Simulation summary

When Pb2RuBiO6 in P21/c is calculated with SevenNet-l3i5 (machine-learned potential) (remark: not the ground state; without LO-TO splitting), the maximum zone-center phonon frequency (no LO-TO splitting) is 584 1/cm.